formula, space group, method, axial thermal expansivity in the c direction at 300 K from DFT-PBEsol [10⁻⁶/K]
lead niobium sulfide PbNbS2, P6_3/mmc, "PBEsol, quasi-harmonic to first order", 10.3
YB2C2, P4/mbm, "PBEsol, quasi-harmonic to first order", 15.4